First-principles data

| Formula | Symmetry | Case | Functional | Remark | Result |
|---|---|---|---|---|---|
| substitutional Zr at a site 3.9 Å below the Pd(100) surface | - | - | r2SCAN+rVV10 on rescaled rev-vdW-DF2 geometries | the same calculation in rev-vdW-DF2 missed its lab check on pure metals | E<sub>sub</sub> (Zr replacing Pd, solid Zr and Pd as references) -4.10 eV |
| a-Ta<sub>2</sub>O<sub>5</sub> (4.7 OH/nm²) | - | surface O atom (bonded to 2 Ta, and to Ti of the adsorbate; 1.7 Å below the adsorbate-free surface's top heavy atom; one of 2 alike) beside the adsorbed product of the step O-H* + TiCl4 → O-TiCl3* + HCl, coverage 0.79 × 10¹⁴ cm⁻² | HSE06 ΔSCF on r2SCAN+rVV10 geometries | its lab check passed, but had no case like this; one small patch, and a learned potential made the glass; the surface is metastable, as it has a lower form; the product may have lower forms | binding energy E<sub>b</sub> of the oxygen 1s level with respect to the vacuum level of the surface without adsorbates (calibrated to one measured line) 535.22 eV; XPS chemical shift of O 1s from the substrate component -0.10 eV |
| metal-ferroelectric-metal stack of (001)-oriented P4mm BaTiO<sub>3</sub> and Pt(001) electrodes at zero bias | - | 17 cation planes thick, ending in TiO2, fcc Pt strained to fit the film, abrupt single-domain model, with Nb in place of all the outermost cations at its top interface, polarized toward the top interface, reached by spontaneous reversal from the opposite polarity | HSE06 band edges on the r2SCAN+rVV10 line-up | this method missed its lab check | electron SBH at the interface on the tail side of the polarization vector 0.82 eV; Φ<sub>n</sub> (P pointing toward the interface) 1.09 eV; hole barrier height for polarization directed away from the interface 2.52 eV; hole Schottky barrier height with polarization pointing toward the interface 2.25 eV |
| cubic boron arsenide | - | B-site vacancy complexed with Be substituting for B, ground-state structure at each charge state q | DD-r2SCAN | the spin is unsure; the pair may not be bound; not checked against measurements | E(−/2−) - E<sub>VBM</sub> 1.08 eV; ∂(ε(-1/-2) − E<sub>VBM</sub>)/∂P -2 meV/GPa; pressure derivative of the (-1/-2) level depth below the conduction-band minimum -4 meV/GPa |
| HfZrO4 | Pc | C on O's site next to Si on Hf's site, polar orthorhombic phase, Hf and Zr in alternate (001) planes, charge +1, spin 1/2, on the O site with 2 Hf and 1 Zr at a mean 2.11 Å, about C1 symmetry, nucleus: Zr with 7 O at 2.09 to 2.26 Å, 3.12 Å from the atom with the most spin | PBEsol on HSE06 geometries | the isotropic part lacks core polarization | Zr-91 spin-dipolar hyperfine constant A<sub>dip</sub> (A∥ = A<sub>iso</sub> + 2A_dip) -2.08 MHz |
| Si–O cleavage reaction Si(CH<sub>3</sub>)<sub>2</sub>(OH)–OSiH<sub>3</sub> + HF + HCl in water (cluster model of low-k OSG) | - | 3 additional explicit water molecules, 1 M preassociated etchant, associative pathway | LC-ωPBE-D3(BJ)/SMD//B3LYP-D4 | this method missed its lab check | complexation free energy at 25 °C (reactant complex minus separated reactants) 17.0 kJ mol⁻¹; G<sub>rel</sub> of the Si–F bond-forming, H-transfer transition state TS1 (25 °C, zero at separated reactants) 65.0 kJ mol⁻¹; Gibbs energy change from the separated reactants to the first intermediate (adduct) at 25 °C 60.2 kJ mol⁻¹; G<sub>rel</sub> of the 2nd TS (H transfer, 25 °C, reference: reactants at infinite separation) 64.3 kJ mol⁻¹; G<sub>rel</sub> of intermediate 2 (adduct, 25 °C, reference: reactants at infinite separation) 62.2 kJ mol⁻¹; free energy of the product complex with respect to the isolated reactants at 25 °C 5.8 kJ mol⁻¹ |
| anatase titania | - | H interstitial defect complexed with Y substituting for Ti, charge +1, spin 1/2, about Cs symmetry, nucleus: Ti with 6 O at 1.82 to 2.13 Å, 2.13 Å from the atom with the most spin | DD-PBE0 on HSE06 geometries | a lower, rearranged state exists | ⁴⁷Ti Fermi contact term a<sub>iso</sub> 2.60 MHz; dipolar hyperfine constant T for ⁴⁷Ti (A∥ = a<sub>iso</sub> + 2T) -0.14 MHz; e²qQ/h of ⁴⁷Ti 27.3 MHz; site spin magnetisation (Voronoi-cell integration) -0.020 electrons |
| (0001) surface of β-Si<sub>3</sub>N<sub>4</sub> with 6.0 NH<sub>2</sub> nm⁻² and 6.0 NH nm⁻² | - | etch step (*N)2(*NH)SiF + HF(g) + NH3(g) → (*N)(*NH)SiF2 + *NH + NH3(g) (HF breaking the Si-N back bond (to *N), with NH3 as the proton's relay), 1.50 nm² slab cell | ωB97M-V//r2SCAN+rVV10 with a CCSD(T) cluster correction | not checked against measurements; a better way to the gas may need less | E<sub>des</sub> of the gaseous product 0.22 eV |
| adsorbate-free Mo (110) facet | - | surface Mo atom (bonded to 10 Mo, and to Al of the adsorbate; 0.1 Å below the adsorbate-free surface's top heavy atom) beside the adsorbed product of the step AlHMe2 → AlMe2* + H*, coverage 0.89 × 10¹⁴ cm⁻² | r2SCAN on r2SCAN+rVV10 geometries | the product may have lower forms | Bader charge on Mo in the ground state -0.37 e; QTAIM charge of Mo in the presence of the core hole, including the hole's charge -0.81 e |
| clean (010) surface of β-Ga<sub>2</sub>O<sub>3</sub> | - | surface Ga atom (bonded to 3 O, and to N of the adsorbate; 0.2 Å below the adsorbate-free surface's top heavy atom; one of 3 alike) beside intact adsorbed Hf(NMe2)4, coverage 0.73 × 10¹⁴ cm⁻² | PBEsol ΔSCF on r2SCAN+rVV10 geometries | its lab check passed, but had no case like this; the surface is metastable, as it has a lower form; partly dissociated, with a bond stretched by over 18%; a bond of the surface opens | XPS chemical shift of Ga 2p3/2 from the substrate component -0.15 eV |
| reaction Ru(Me-amd)2(CO)2* → Ru(Me-amd)2(CO)* + CO* on Ru(10-15) precovered with 10.6 B per nm² | - | 1.69 nm² cell, Me-amd: N,N'-dimethylacetamidinate | RPBE//rev-vdW-DF2 | the barrier may be far too high, as the path may not begin at the reactant's lowest pose; the saddle has no imaginary mode on a rigid slab; the surface itself rearranges; the search may have missed a lower arrangement of the layer; it binds differently on the clean surface | coverage-induced shift of the transition-state energy from its clean-surface value, both relative to the gas phase 1.14 eV |
| the reaction SiHCl3* → SiCl3* + H* on Ni-terminated δ-Ni2Si(100) (axes b < a < c) precovered with 22.9 Ni per nm² | - | 1.05 nm² cell | harmonic transition-state theory on rev-vdW-DF2 | this method missed its lab check on clean surfaces' barriers; the saddle is mainly another motion than the bond's breaking; may be too fast, as any rise to the separated fragments isn't counted | log10 of the reactive sticking coefficient at 300 °C 0.0 |
| Ta | Im-3m | randomly placed Ru atoms on Ta sites, 6.0 per 100 lattice sites | PBEsol | - | RMS atomic displacement from lattice sites 0.05 Å; maximum principal strain relative to the perfect crystal at equal volume, in any cell, ±2 percentage points 0.3 % |
| hydroxylated (-111) face of monoclinic-phase ZrO<sub>2</sub> bearing 4.5 bridging OH groups per square nanometer | - | C atom (bonded to 3 H and C) of intact adsorbed EtI, coverage 0.75 × 10¹⁴ cm⁻² | HSE06 ΔSCF on r2SCAN+rVV10 geometries | not checked against measurements | core-level C 1s binding-energy shift (relative to C bonded to 3 H and C in gaseous EtI) -0.80 eV |
| uncoated rutile-phase SnO<sub>2</sub>(110) | - | ordered monolayer of the amine C12H27N (R-NH2 → RNH2*, R = dodecyl), 1-molecule cell, 2.33 molecules/nm² | r2SCAN+rVV10 on rev-vdW-DF2 geometries | this kind of calculation missed its lab check; sensitive to the slab's thickness; such changes were mostly too negative | work function shift relative to the uncoated surface, from the vacuum potential step in the absence of band bending -2.28 eV |
| trinickel silicide (Ni<sub>3</sub>Si) | Pm-3m | vacancy-mediated Os diffusion, substitutional on the Ni site, paired with V_Ni | PBEsol on r2SCAN geometries | the same calculation in r2SCAN missed its lab check | activation energy of diffusion at a fixed vacancy concentration 1.19 eV |
| ordered Mg<sub>0.5</sub>Zn<sub>0.5</sub>O | Pmc2<sub>1</sub> | Ir substituting for Zn, chemically ordered alloy | G₀W₀@r2SCAN + r2SCAN relaxation energies | spin-orbit coupling matters here, and is left out; less sure for a partly filled d or f shell; an unsure finite-size correction; the host's gap may be too narrow; not converged with the cell's size; not checked against measurements | E(3+/2+) - E<sub>VBM</sub> 0.86 eV |
| hydrogen-terminated germanium (111) with one Ge-H bond per top-layer atom | - | etch step (*Ge)3Ge(OH) + H2O(g) + H2O(g) → (*Ge)2Ge(OH)2 + *GeH + H2O(g) (H2O breaking the Ge-Ge back bond, with a second H2O as the proton's relay), A<sub>cell</sub> = 1.25 nm² | r2SCAN+rVV10 | not checked against measurements | combined adsorption energy E<sub>ads</sub> of both molecules in the pre-reaction complex (negative if favourable) -0.93 eV; ΔE (separated reactants → separated products) 0.67 eV; rxn energy (sep. reactants → sep. products, best site found) 0.60 eV; reaction energy from separated reactants to adsorbed products 0.34 eV; desorption energy of the gas-phase product 0.33 eV |
| amorphous In-Ga-Zn oxide (In:Ga:Zn = 3:1:1) | - | O atom (bonded to 3 In; 3.07 Å from the defect) at an O vacancy holding one H (charge -1; as H on metal; the missing O was bonded to 2 In and 1 Ga; nearest metals In at 2.0 Å, Ga at 2.2 Å, In at 2.3 Å, In at 3.4 Å and Ga at 3.6 Å) | HSE06 on r2SCAN geometries | such values missed their lab check; a learned potential made the glass; metals trap two of the electrons, and in HSE06 such forms are almost never as stable as charge +1 | ¹⁷O C_Q 4.68 MHz |
| gas-phase dissociative electron attachment e⁻ + Ir(iPr-amd)(C2H4) → Ir(iPr-amd)⁻ (rearranged) + C2H4 | - | iPr-amd: N,N'-diisopropylacetamidinato | B2GP-PLYP-D3(BJ)//ωB97X-D3(BJ) | not checked against measurements; includes a large, rough spin-orbit shift; a ground state's spin is unsure; spin-contaminated | thermochemical threshold at 0 K 2.10 eV |
| non-crystalline In<sub>2</sub>O<sub>3</sub> | - | one H2O molecule | r2SCAN on r2SCAN+rVV10 geometries | not checked against measurements; a learned potential made the glass; for the intact gas, which may also react with the glass; in some cells the energy may include a settling of the glass, or a lower site may be missing | ΔE<sub>sol</sub> (free gas → lowest-energy site, negative if exothermic, median over 5 cells) 0.13 eV |
| bilayer of HfSSe (Se-Hf-S from the bottom) on HfSSe (S-Hf-Se from the bottom) in AbC BcA stacking | - | sites labeled bottom to top, uppercase for anions and lowercase for cations | HSE06 on r2SCAN+rVV10 geometries | not checked against measurements | calculated bandgap energy 1.4 eV |
| amorphous 2:1:2 indium-gallium-zinc oxide | - | O atom (bonded to 2 In, 1 Ga and 1 Zn; 3.93 Å from the defect) at an O vacancy (charge +2; the missing O was bonded to 2 In and 1 Zn; nearest metals In at 2.3 Å, Zn at 2.6 Å, Zn at 2.8 Å, In at 2.9 Å and Zn at 3.2 Å) | r2SCAN | such values missed their lab check; a learned potential made the glass | ¹⁷O C_Q -1.68 MHz; η<sub>Q</sub> 0.33 |
| α-cristobalite SiO2(101) with 4.9 single silanols per nm² | - | band of the antisymmetric C-H stretch of CH3 bonded to C (6 modes per cell) at the reacting site after the step O-H* + Hf(OEt)4 → O-Hf(OEt)3* + EtOH, 1.6 nm² cell | rev-vdW-DF2 | the product may have lower forms | d<sub>avg</sub> of the bonds involved in the stretching mode 1.102 Å |